DFT results

* the reaction HCHO* → HCO* + H* on Rh(111) precovered with 2.5 Me-amd per nm², 1.57 nm² cell, Me-amd: N,N'-dimethylacetamidinate: rev-vdW-DF2 (remark: this method missed its lab check on clean surfaces' barriers; any barrier to entering the layer is left out) transition-state energy relative to the gas-phase reactant -1.11 eV
* Cl transfer to the surface (MoOCl4* → MoOCl3* + Cl*) on the Si-terminated Mo3Si(110) slab with a preadsorbed O layer of 14.8 atoms nm⁻², 1.35 nm² cell: optB88-vdW//rev-vdW-DF2 (remark: the same calculation in rev-vdW-DF2 missed its lab check on clean surfaces' barriers; the layer has a lower arrangement that the search missed; the surface itself rearranges; the layer rearranges into a higher form than its reference, and a lower one may exist; any barrier to entering the layer is left out) transition-state energy relative to the gas-phase reactant -0.17 eV
* surface reaction CH3OH(ads) → CH3O(ads) + H(ads) on Ir(211) precovered with 1.6 ethylcyclopentadienyl groups per nm², 1.82 nm² cell: RPBE//rev-vdW-DF2 (remark: any barrier to entering the layer is left out) transition-state energy relative to the gas-phase reactant 0.37 eV
* H transfer to the surface (SiH4* → SiH3* + H*) on the Si-terminated TaSi2(10-12) slab with a preadsorbed Ta layer of 17.7 atoms nm⁻², 1.53 nm² cell: optB88-vdW//rev-vdW-DF2 (remark: the same calculation in rev-vdW-DF2 missed its lab check on clean surfaces' barriers; the layer has a lower arrangement that the search missed) transition-state energy relative to the gas-phase reactant -2.48 eV
* the reaction Mo(CH2CHCH2)Cp(CO)2* → MoCp(CO)2* + CH2CHCH2* on Mo(321) precovered with 6.6 CO per nm², 1.67 nm² cell: RPBE//rev-vdW-DF2 (remark: the barrier may be far too high, as the path may not begin at the reactant's lowest pose; any barrier to entering the layer is left out; the saddle is mainly another motion than the bond's breaking) transition-state energy relative to the gas-phase reactant -0.02 eV
* surface reaction CH3CH2I* → CH3CHI* + H* over Ru(0001) at a chd coverage of 1.9 per nm², 1.59 nm² cell, chd: 1,3-cyclohexadiene: RPBE//rev-vdW-DF2 (remark: any barrier to entering the layer is left out; only an estimate, as no saddle converged; further bonds break past the saddle; the top lies below the separated reactants or products) transition-state energy relative to the gas-phase reactant 0.75 eV
* the reaction Co(CO)3(NO)* → Co(CO)3* + NO* on Al/Co-terminated CoAl(110) precovered with 14.3 Al per nm², 0.91 nm² cell: optB88-vdW//rev-vdW-DF2 (remark: the same calculation in rev-vdW-DF2 missed its lab check on clean surfaces' barriers; the surface itself rearranges; only an estimate, as no saddle converged) transition-state energy relative to the gas-phase reactant -2.73 eV
* reaction Sc(MeCp)3* → Sc(cyclo[C(CH2)CHCHCHCH])(MeCp)2* + H* on Al/Sc-terminated Al3Sc(111) precovered with 3.4 C2H5 per nm², 2.03 nm² cell: optB88-vdW//rev-vdW-DF2 (remark: the same calculation in rev-vdW-DF2 missed its lab check on clean surfaces' barriers; the surface itself rearranges; the layer rearranges into a higher form than its reference, and a lower one may exist; any barrier to entering the layer is left out) transition-state energy relative to the gas-phase reactant -0.01 eV
* the reaction AlI3* → AlI2* + I* on Al/Rh-terminated RhAl(110) precovered with 5.9 Cl per nm², 1.01 nm² cell: rev-vdW-DF2 (remark: this method missed its lab check on clean surfaces' barriers; the saddle has no imaginary mode on a rigid slab) transition-state energy relative to the gas-phase reactant -1.66 eV
* the reaction Cu(hfac)(vtms)* → Cu(CF3C(O)CC(CF3)O)(vtms)* + H* on Al-terminated θ-CuAl2(001) precovered with 15.9 Al per nm², 1.83 nm² cell, hfac: hexafluoroacetylacetonate, vtms: vinyltrimethylsilane, SiC5H12: optB88-vdW//rev-vdW-DF2 (remark: the same calculation in rev-vdW-DF2 missed its lab check on clean surfaces' barriers; the barrier may be far too high, as the path may not begin at the reactant's lowest pose) transition-state energy relative to the gas-phase reactant -0.74 eV
* SiHCl3* scission to SiCl3* + H* on Si-terminated IrSi (011) (axis convention b < a < c) precovered by 19.1 Ir nm⁻², 1.57 nm² cell: RPBE//rev-vdW-DF2 (remark: further bonds break past the saddle) transition-state energy relative to the gas-phase reactant 0.48 eV
* reaction Ru(CO)5* → Ru(CO)4* + CO* on Al-terminated RuAl(100) precovered with 6.2 CH3 per nm², 1.61 nm² cell: RPBE//rev-vdW-DF2 transition-state energy relative to the gas-phase reactant 3.09 eV, ΔETS relative to the clean surface (gas-phase reference for both) 3.74 eV
* the reaction SiCl4* → SiCl3* + Cl* on Ni-terminated δ-Ni2Si(100) (axes b < a < c) precovered with 5.7 CO per nm², 1.05 nm² cell: optB88-vdW//rev-vdW-DF2 (remark: the same calculation in rev-vdW-DF2 missed its lab check on clean surfaces' barriers; the layer rearranges into a higher form than its reference, and a lower one may exist; any barrier to entering the layer is left out) transition-state energy relative to the gas-phase reactant -0.01 eV
* dissociation of adsorbed WOCl4 into adsorbed WCl4 and O on W-covered, Si-terminated tetragonal WSi2(112) (18.5 W nm⁻²), 1.24 nm² cell: rev-vdW-DF2 (remark: this method missed its lab check on clean surfaces' barriers; the barrier may be far too high, as the path may not begin at the reactant's lowest pose; the saddle has no imaginary mode on a rigid slab; the layer is metastable; further bonds break past the saddle) transition-state energy relative to the gas-phase reactant -6.54 eV
* reaction Co(iPr-amd)2* → Co(CH3CH(CH3)NC(CH3)NC(CH3)CH3)(iPr-amd)* + H* on Co/Si-terminated CoSi(100) precovered with 1.9 N(CH3)2 per nm², 1.56 nm² cell, iPr-amd: N,N'-diisopropylacetamidinate: rev-vdW-DF2 (remark: this method missed its lab check on clean surfaces' barriers; the barrier may be far too high, as the path may not begin at the reactant's lowest pose) transition-state energy relative to the gas-phase reactant -0.89 eV, ΔETS relative to the clean surface (gas-phase reference for both) 2.69 eV
* SiCl4* → SiCl3* + Cl* step on Si-terminated NiSi2(111) at a CH2CHCH2 precoverage of 5.2 nm⁻², 1.15 nm² cell: RPBE//rev-vdW-DF2 (remark: the layer has a lower arrangement that the search missed; the surface itself rearranges; the search may have missed a lower arrangement of the layer; the barrier may be too low, as DFT didn't follow the whole path) transition-state energy relative to the gas-phase reactant 3.42 eV
* dissociation of adsorbed Si3H8 into adsorbed SiH3SiH2SiH2 and H on Br-covered, Si-terminated tetragonal MoSi2(112) (6.5 Br nm⁻²), 1.24 nm² cell: r2SCAN+rVV10//rev-vdW-DF2 (remark: the same calculation in rev-vdW-DF2 missed its lab check on clean surfaces' barriers; the layer has a lower arrangement that the search missed; the surface itself rearranges; the layer rearranges into a higher form than its reference, and a lower one may exist) transition-state energy relative to the gas-phase reactant 0.61 eV